Computed values

| formula | system | theory | remark | result |
|---|---|---|---|---|
| scandium-doped Hf₀.₅Zr₀.₅O₂ in the polar Pca2_1 phase, Sc on 6.25% of cation sites with compensating V_O on 1.56% of O sites | (001) film, in-plane biaxial strain 0%, a single quasi-random Hf₁₅Zr₁₅Sc₂O₆₃ configuration, best (lowest) unconstrained path found for reversing P in 32 f.u. | r²SCAN+rVV10 | not checked against measurements; the path passes a structure below both polar states | switching barrier Eb 32.9 meV per formula unit |
| polar orthorhombic (Pca21) HfO2 with Co on 3.12% of the cation sites and compensating vacancies on 1.56% of the O sites | stress-free, one quasi-random Hf31CoO63 cell, lowest unconstrained path found for polarization reversal in 32 formula units | r²SCAN+rVV10 | not checked against measurements | switching barrier Eb 57.2 meV per formula unit |
| polar orthorhombic (Pca21) ZrO2 with Sc on 6.25% of the cation sites and compensating vacancies on 1.56% of the O sites | (001) film at -3% biaxial strain, one quasi-random Zr30Sc2O63 cell, lowest unconstrained path found for polarization reversal in 32 formula units | r²SCAN+rVV10 | not checked against measurements; the path passes a structure below both polar states | switching barrier Eb 22.5 meV per formula unit |
| wurtzite-type AlN with Sc substituting 25% of the cations in c-axis-oriented columns | stress: 0, cell: Al₃₆Sc₁₂N₄₈, polarization reversal path: lowest found without constraints, formula units switched: 48 | DFT-PBEsol | not checked against measurements | switching barrier Eb 73.3 meV per formula unit |
| polar orthorhombic (Pca21) HfO2 with Ce on 6.25% of the cation sites | (001) film at -3% biaxial strain, one quasi-random Hf30Ce2O64 cell, uniform polarization reversal with oxygen crossing the cation planes, through Pbcm | HSE06 on r²SCAN+rVV10 geometries | not checked against measurements | switching barrier Eb 135.3 meV per formula unit |
| Ca/Ge co-substituted wurtzite AlN with cation-site fractions of 8.33% Ca and 8.33% Ge | zero pressure, single Al₄₀Ca₄Ge₄N₄₈ SQS realization, uniform (no nucleation or domain walls) switching through the layered hexagonal structure | DFT-PBEsol | not checked against measurements | switching barrier Eb 212.3 meV per formula unit; E_reversed − E_initial (dopants fixed in place) 3.7 meV per formula unit; spontaneous polarisation along c, taken as half the switched charge 130.7 μC cm⁻² |
| gadolinium-doped Hf₀.₅Zr₀.₅O₂ in the polar Pca2_1 phase, Gd on 6.25% of cation sites with compensating V_O on 1.56% of O sites | film orientation (111), biaxial strain -3%, one Hf₁₅Zr₁₅Gd₂O₆₃ SQS, switching path: uniform, polar ↔ spacer layer swap | HSE06 on r²SCAN+rVV10 geometries | not checked against measurements | switching barrier Eb 30.9 meV per formula unit |
| polar orthorhombic (Pca21) ZrO2 with Fe on 18.8% of the cation sites and compensating vacancies on 4.69% of the O sites | stress-free, one quasi-random Zr26Fe6O61 cell, uniform polarization reversal through the tetragonal structure | r²SCAN+rVV10 | not checked against measurements; includes an atom's hop to another site; probably an upper bound; an electronic state is unsure | switching barrier Eb 16.3 meV per formula unit |
| w-ZnO:Be with Be at 33.3% of cation sites | zero stress, single Zn₃₂Be₁₆O₄₈ SQS, lowest-energy unconstrained switching path found, 48 f.u. reversed | HSE06 on r²SCAN+rVV10 geometries | not checked against measurements | switching barrier Eb 45.7 meV per formula unit |
| polar Pca2₁ ZrO₂ with cation-site fractions of 3.12% Al and 3.12% Ta | zero stress, single Zr₃₀AlTaO₆₄ SQS, homogeneous polarization switching via Pbcm, O ions crossing the cation planes | HSE06 on r²SCAN+rVV10 geometries | not checked against measurements | switching barrier Eb 162.3 meV per formula unit |
| neodymium-doped ZrO₂ in the polar Pca2_1 phase, Nd on 6.25% of cation sites with compensating V_O on 1.56% of O sites | zero stress, single Zr₃₀Nd₂O₆₃ SQS, lowest-energy unconstrained switching path found, 32 f.u. reversed | r²SCAN+rVV10 | not checked against measurements | switching barrier Eb 28.7 meV per formula unit |
| polar Pca2₁ ZrO₂ with cation-site fractions of 3.12% Gd and 3.12% Nb | zero stress, single Zr₃₀GdNbO₆₄ SQS, lowest-energy unconstrained switching path found, 32 f.u. reversed | DFT-PBEsol | not checked against measurements | switching barrier Eb 31.2 meV per formula unit |
| polar orthorhombic (Pca21) Hf0.5Zr0.5O2 with Mg on 3.12% of the cation sites and compensating vacancies on 1.56% of the O sites | (001) film at -3% biaxial strain, one quasi-random Zr16Hf15MgO63 cell, uniform polarization reversal with oxygen crossing the cation planes, through Pbcm | DFT (LDA) | not checked against measurements | switching barrier Eb 101.0 meV per formula unit; E_reversed − E_initial (dopants fixed in place) 0.8 meV per formula unit; spontaneous polarisation along c, taken as half the switched charge 66.1 μC cm⁻² |
| polar orthorhombic (Pca21) HfO2 with Ti on 3.12% of the cation sites | stress-free, one quasi-random Hf31TiO64 cell, lowest unconstrained path found for polarization reversal in 32 formula units | r²SCAN+rVV10 | not checked against measurements | switching barrier Eb 60.2 meV per formula unit |
| Zn/Zr co-substituted wurtzite AlN with cation-site fractions of 12.5% Zn and 12.5% Zr | zero stress, single Al₃₆Zn₆Zr₆N₄₈ SQS, lowest-energy unconstrained switching path found, 48 f.u. reversed | HSE06 on r²SCAN+rVV10 geometries | not checked against measurements | switching barrier Eb 69.9 meV per formula unit |
| ferroelectric orthorhombic (Pca2_1) Hf₀.₅Zr₀.₅O₂ with 3.12% uncompensated oxygen vacancies (per O site) | zero stress, single Hf₁₆Zr₁₆O₆₂ SQS, homogeneous polarization switching via Pbcm, O ions crossing the cation planes | DFT (LDA) | not checked against measurements | switching barrier Eb 119.3 meV per formula unit; E_reversed − E_initial (dopants fixed in place) 1.6 meV per formula unit; spontaneous polarisation along c, taken as half the switched charge 64.6 μC cm⁻² |